First-principles data

DFT (LDA) gives the (0001) face of Ni3Sn-type InNi$_{3}$ (thickness t = 10.4 Å) a net magnetization of 0.2 Bohr magnetons per atom.
hybrid DFT (HSE06) predicts that a (001) film of CrAl2 (about 12 Å thick) has a net magnetization of 1.1 Bohr magnetons per atom.
HISS gives Ni$_{5}$Pd [P$\bar{6}$m2] (remark: doubtful: the run may have ended in a false, metastable or unconverged electronic or spin state) a net magnetization of 0.8 Bohr magnetons per atom.
DFT (r2SCAN) gives Al$_{7}$Co$_{2}$Fe$_{2}$ [C2/m] a net magnetization of 0.5 Bohr magnetons per atom.
N12 gives Al$_{3}$Fe$_{2}$Mn [P4/mmm] a net magnetization of 0.5 Bohr magnetons per atom.
vdW-DF2 gives CoPt$_{8}$ [I4/mmm] a net magnetization of 0.4 Bohr magnetons per atom.
TASK predicts that a (110) slab of CV$_{2}$ (~7 Å thick, outermost V replaced by Cr) (remark: doubtful) has a net magnetization of 0.5 Bohr magnetons per atom.
DFT (r2SCAN) predicts that the (110) face of Al$_{2}$CoTa [P4/mmm] (thickness t = 6.0 Å) has a net magnetization of 0.3 Bohr magnetons per atom.
hybrid DFT (HSE06) gives a (001) slab of CeSbTe (~9 Å thick, outermost Te replaced by S) a net magnetization of 0.3 Bohr magnetons per atom.
TM predicts that Fe₂ErB₂ [I4/mmm] has a net magnetization of 0.9 Bohr magnetons per atom.
PBEsol+SOC gives the (010) face of Co$_{2}$LaY [Amm2] (thickness t = 4.0 Å) a net magnetization of 0.3 Bohr magnetons per atom.
mBEEF predicts that C$_{2}$NiYb [Amm2] (remark: 4f moments left out) has a net magnetization of 0.0 Bohr magnetons per atom.
vdW-DF2 predicts that a 2D sheet of Te$_{2}$V [R3m] (2-layer) has a net magnetization of 0.3 Bohr magnetons per atom.
hybrid DFT (HSE06) gives a (001) film of FeCo6Ni2 (about 10 Å thick (on the ordered crystal's own axes), with Pt for the outermost Co) a net magnetization of 1.5 Bohr magnetons per atom.
DFT (r2SCAN) gives MnPd5 [C2/m] (remark: not the ground state) a net magnetization of 0.9 Bohr magnetons per atom.
HSE06+D3(BJ) gives a 2D sheet of S$_{3}$Se$_{5}$Sn$_{2}$V$_{2}$ [Cm] (number of layers: 1) a net magnetization of 0.2 Bohr magnetons per atom.